KNa4BiO5 (space group C2/m); HSE06 hybrid DFT; computed band-gap energy: 2.3 eV
Bi3AsO7 (space group C2221); r2SCAN meta-GGA; computed band-gap energy: 2.2 eV
KLaMo2O8 (space group P-3m1); r2SCAN meta-GGA; computed band-gap energy: 4.6 eV
BaSbF (space group P21/m); HSE06 hybrid DFT; computed band-gap energy: 0.0 eV
FePdPt2O6 (space group Cmmm); HSE06 hybrid DFT; computed band-gap energy: 1.7 eV
CsPaP2 (space group R-3m); HSE06 hybrid DFT; computed band-gap energy: 2.0 eV
AgTiVO5 (space group C2/c); r2SCAN meta-GGA; computed band-gap energy: 1.6 eV
Ba2(CN2)Cl2 (space group C2/m); r2SCAN+rVV10; computed band-gap energy: 4.3 eV
LiRhCl4 (space group P2/m); HSE06 hybrid DFT; computed band-gap energy: 2.7 eV
Li2AgNiCl6 (space group P1); r2SCAN+U; computed band-gap energy: 0.5 eV
SmCrB4 (space group Pbam); r2SCAN meta-GGA (remark: 4f levels left out); computed band-gap energy: 0.0 eV
C14H15BrClN3O3 (space group P-1); HSE06 hybrid DFT; computed band-gap energy: 1.8 eV
YAl2B28 (space group P1); HSE06 hybrid DFT; computed band-gap energy: 0.4 eV
C3H6BiI2NS2 (space group C2/c); HSE06 hybrid DFT; computed band-gap energy: 3.4 eV
Gd3Al4CmO12 (space group Pm); HSE06 hybrid DFT; computed band-gap energy: 6.3 eV
YScO2 (space group R-3m); HSE06 hybrid DFT; computed band-gap energy: 0.0 eV
CuN2F2 (space group C2/m); r2SCAN+rVV10; computed band-gap energy: 1.6 eV
Y3Co2Ag (space group P4/mmm); r2SCAN meta-GGA; computed band-gap energy: 0.0 eV
PbInNpBr6 (space group P-31c); r2SCAN+U; computed band-gap energy: 2.6 eV
K3PrDy2Te6 (space group C2/m); HSE06 hybrid DFT (remark: 4f levels left out); computed band-gap energy: 1.9 eV
Sc3PS2 (space group Immm); HSE06 hybrid DFT; computed band-gap energy: 0.0 eV
α-AlO(OH); HSE06 hybrid DFT; computed band-gap energy: 7.6 eV
NH4CrF4 (space group P42/mbc); HSE06 hybrid DFT; computed band-gap energy: 5.1 eV
Mo4GaSnC2 (space group P-6m2); r2SCAN meta-GGA; computed band-gap energy: 0.0 eV
C22H34O4 (space group P-1); HSE06 hybrid DFT; computed band-gap energy: 5.9 eV
SrPaF6 (space group Fm-3m); HSE06 hybrid DFT; computed band-gap energy: 3.3 eV
Rh5Cu (space group Cm); r2SCAN meta-GGA; computed band-gap energy: 0.0 eV
C16H11NOS2 (space group P-1); HSE06 hybrid DFT; computed band-gap energy: 3.3 eV
Hf2N (space group R-3m); HSE06 hybrid DFT; computed band-gap energy: 0.0 eV
Cs2UIBr5 (space group I4mm); HSE06 hybrid DFT; computed band-gap energy: 2.9 eV
Sr2SnAs2 (space group P4/mbm); r2SCAN+rVV10; computed band-gap energy: 0.0 eV
Pt3In (space group P63/mmc); r2SCAN meta-GGA; computed band-gap energy: 0.0 eV [expt.: Pt3In (Cu3Au type, Pm-3m): band gap 0 eV (a metal, no gap)]